Relaxed structures from a DFT study of the aqueous equilibrium [Rh(NH3)4(H2O)2]³⁺ + NH3 ⇌ [Rh(NH3)5(H2O)]³⁺ + H2O

They can include metastable forms and fragments. Learned potentials proposed many of the starting structures.

A dissolved species (17 H, 5 N, 1 O and 1 Rh atoms, charge +3, singlet), relaxed in B3LYP-D4 in a continuum of water:
24
pbc="F F F"
Rh 0.017 0.004 0.076
N -1.934 -0.727 0.149
H -2.64 -0.001 -0.012
H -2.145 -1.142 1.063
H -2.108 -1.458 -0.549
N -0.643 1.908 0.603
H -1.623 2.08 0.359
H -0.099 2.654 0.157
H -0.56 2.046 1.615
N -0.254 0.424 -1.903
H -0.521 -0.408 -2.442
H -0.995 1.117 -2.051
H 0.592 0.8 -2.345
N 1.967 0.736 0.023
H 2.339 0.843 0.973
H 2.03 1.658 -0.422
H 2.618 0.126 -0.481
N 0.691 -1.904 -0.427
H 1.535 -1.888 -1.01
H 0.922 -2.449 0.41
H -0.007 -2.447 -0.945
O 0.321 -0.355 2.14
H 0.971 -1.044 2.36
H -0.474 -0.571 2.659

A dissolved species (17 H, 5 N, 1 O and 1 Rh atoms, charge +3, singlet), relaxed in B3LYP-D4 in a continuum of water:
24
pbc="F F F"
Rh -0.043 -0.052 -0.04
N 1.267 0.607 -1.525
H 1.353 -0.077 -2.284
H 0.973 1.488 -1.957
H 2.215 0.764 -1.166
N 0.503 1.547 1.106
H 0.319 2.438 0.633
H 1.504 1.537 1.33
H 0.003 1.579 2
N 1.499 -1.184 0.79
H 1.545 -2.113 0.358
H 2.421 -0.755 0.66
H 1.39 -1.334 1.798
N -1.592 1.049 -0.889
H -1.269 1.877 -1.401
H -2.271 1.385 -0.199
H -2.112 0.472 -1.559
N -1.352 -0.718 1.437
H -2.051 -0.014 1.696
H -0.875 -0.983 2.305
H -1.871 -1.544 1.121
O -0.689 -1.684 -1.226
H -0.523 -2.568 -0.854
H -0.343 -1.716 -2.135

A dissolved species (17 H, 5 N, 1 O and 1 Rh atoms, charge +3, singlet), relaxed in B3LYP-D4 in a continuum of water:
24
pbc="F F F"
Rh -0.023 -0.07 0.028
N -0.825 1.292 1.386
H -0.111 1.869 1.843
H -1.332 0.806 2.132
H -1.489 1.943 0.955
N 0.763 -1.459 -1.309
H 0.509 -2.41 -1.023
H 0.414 -1.336 -2.265
H 1.786 -1.432 -1.371
N 1.759 -0.081 1.112
H 1.712 -0.711 1.92
H 2.564 -0.383 0.555
H 1.994 0.846 1.481
N 0.692 1.454 -1.126
H 0.464 1.319 -2.117
H 0.304 2.364 -0.857
H 1.713 1.541 -1.071
N -1.806 -0.057 -1.052
H -2.418 -0.827 -0.764
H -2.342 0.808 -0.93
H -1.657 -0.164 -2.061
O -0.791 -1.705 1.137
H -1.656 -1.551 1.555
H -0.222 -2.056 1.843

A dissolved species with 12 outer waters (41 H, 5 N, 13 O and 1 Rh atoms, charge +3, singlet), relaxed in B3LYP-D4 in a continuum of water:
60
pbc="F F F"
Rh 0.532 0.043 -0.512
N -0.718 1.239 0.641
H -0.34 1.377 1.584
H -1.636 0.804 0.76
H -0.875 2.162 0.216
N 1.769 -1.176 -1.673
H 1.389 -2.125 -1.733
H 1.869 -0.838 -2.634
H 2.715 -1.262 -1.291
N 2.1 0.343 0.831
H 2.543 -0.551 1.066
H 2.829 0.966 0.462
H 1.76 0.733 1.718
N 1.125 1.669 -1.611
H 1.03 1.492 -2.621
H 0.552 2.496 -1.403
H 2.107 1.911 -1.426
N -1.074 -0.303 -1.797
H -1.813 -0.805 -1.298
H -1.49 0.559 -2.171
H -0.812 -0.874 -2.61
O -0.057 -1.678 0.532
H -0.828 -1.541 1.154
H 0.692 -2.059 1.069
O 0.555 0.972 3.43
H 0.761 0.07 3.784
H 0.989 1.593 4.035
O -0.126 -1.612 -4.354
H -0.755 -1.923 -5.024
H 0.616 -2.235 -4.399
O -2.201 0.815 3.682
H -2.6 1.613 3.303
H -1.228 0.979 3.654
O -2.194 -1.391 2.07
H -2.273 -0.553 2.592
H -2.922 -1.383 1.405
O 1.011 -1.601 4.268
H 1.446 -1.733 5.124
H 0.157 -2.11 4.31
O 0.475 1.079 -4.457
H 0.881 1.346 -5.296
H 0.311 0.11 -4.529
O -1.769 2.226 -3.379
H -2.454 2.442 -4.028
H -0.995 1.894 -3.896
O -1.349 -2.927 4.172
H -1.751 -2.509 3.374
H -1.24 -3.863 3.945
O 3.959 2.107 -0.743
H 4.701 1.703 -1.219
H 4.282 2.982 -0.478
O 2.049 -2.523 1.934
H 1.779 -2.261 2.85
H 2.202 -3.479 1.968
O -1.159 3.625 -1.117
H -0.995 4.566 -1.277
H -1.431 3.247 -1.987
O -4.088 -1.364 0.061
H -3.857 -1.979 -0.653
H -4.157 -0.5 -0.376
